compound; symmetry; functional; remark; ΔEf [eV atom⁻¹]
SrMgAsCl; R3m; PET-OMat-S (machine-learned potential); -; -1.4
In2Al3P5; R3m; WC; doubtful: it includes the strain energy of another functional's geometry; -0.4
LiZn2GaPb; I-4m2; AM05; -; 0.1
Heusler Ni₂ZnGe; -; r2SCAN meta-GGA; -; -0.2